{"formula": "RuN₃F₂", "sg": "No. 12", "xc": "r2SCAN+rVV10", "net magnetization [Bohr magnetons per atom]": 0.00}
{"formula": "Rb4FeCrO8", "sg": "P21/m", "xc": "r2SCAN+U", "modulus of elasticity in shear [GPa]": 15, "Young's modulus [GPa]": 37}
{"formula": "rhodium iridium phosphide (RhIrP)", "sg": "No. 216", "case": "(100) slab", "xc": "DFT-r2SCAN", "E_vac − EF [eV]": 5.02}
{"formula": "GaV(BO3)2", "sg": "R-3", "case": "temperature: 300", "xc": "DFT-r2SCAN", "4-phonon to total scattering rate ratio for heat-carrying modes (phonon BTE, r2SCAN, 300 K) [%]": 2.8, "thermal-conductivity-weighted median phonon mean free path at 300 K from r2SCAN BTE calculations [nm]": 47.6}